With PBE, we obtain for an orthorhombic AuCoSi₂(010) slab (#26) (18.1-Å-thick slab) an average nearest-neighbor distance ⟨dNN⟩ of 2.332 angstrom, a film thickness t from the outermost nuclear positions of 16.74 angstrom and a minimum distance between any two atoms of 2.242 angstrom. With PBEsol, we obtain for a pyrite-type palladium diantimonide(111) slab (3.7-Å-thick slab) an average nearest-neighbor distance ⟨dNN⟩ of 2.780 angstrom, a film thickness t from the outermost nuclear positions of 1.756 angstrom and a minimum distance between any two atoms of 2.780 angstrom. With PBEsol, we obtain for a monoclinic MoTiSi₂(100) slab (#11) (9.7-Å-thick slab) an average nearest-neighbor distance ⟨dNN⟩ of 2.501 angstrom, a film thickness t from the outermost nuclear positions of 8.032 angstrom and a minimum distance between any two atoms of 2.457 angstrom. With PBEsol, we obtain for a trigonal Al₃N₂As(112̄0) slab (#156) (6.5-Å-thick slab) an average nearest-neighbor distance ⟨dNN⟩ of 1.947 angstrom, a film thickness t from the outermost nuclear positions of 6.621 angstrom and a minimum distance between any two atoms of 1.813 angstrom. With PBEsol, we obtain for a tetragonal diiron boride(101) slab (#140) (8.0-Å-thick slab) an average nearest-neighbor distance ⟨dNN⟩ of 2.071 angstrom, a film thickness t from the outermost nuclear positions of 6.821 angstrom and a minimum distance between any two atoms of 1.993 angstrom. With PBEsol, we obtain for an orthorhombic titanium monosilicide(100) slab (#65) (10.8-Å-thick slab) an average nearest-neighbor distance ⟨dNN⟩ of 2.611 angstrom, a film thickness t from the outermost nuclear positions of 9.100 angstrom and a minimum distance between any two atoms of 2.588 angstrom. Calculations on a rhombohedral ordered LiTa₀.₅Nb₀.₅O₃(112̄0) slab (#148) (7.8-Å-thick slab) with PBE yield an average nearest-neighbor distance ⟨dNN⟩ of 1.904 angstrom, a film thickness t from the outermost nuclear positions of 7.148 angstrom and a minimum distance between any two atoms of 1.776 angstrom. Calculations on a sheet of InGaSe2 (P63mc) (4 layers) with PBE+D3(BJ) yield an average nearest-neighbor distance ⟨dNN⟩ of 2.572 angstrom, a z_max − z_min of the atomic positions of 29.67 angstrom and an average layer spacing d_avg of 8.182 angstrom.